Calculated properties

* gas-phase dissociative electron attachment e⁻ + NbF5(NHMe2) → NbF4(NHMe2)⁻ + F: ωB97M-V//ωB97X-D3(BJ) (remark: not checked against measurements; a ground state's spin is unsure) reaction threshold energy from thermochemistry at 0 K 4.78 eV
* Si on Hf's site near the interface of monoclinic HfO2(001) on amorphous SiO2, 5.8 Å into monoclinic HfO2 from interface 1, site bonded to 7 O: HSE (remark: one site in one model) net spin polarization N↑ − N↓ in charge state -1 1 μ_B, shortest bond length of the Si atom, to O, charge state -1 1.667 Å, q_IAO(Si), charge state -1 1.29 e, maximum Hirshfeld spin moment on a single atom (Si), charge state -1 0.56 μ_B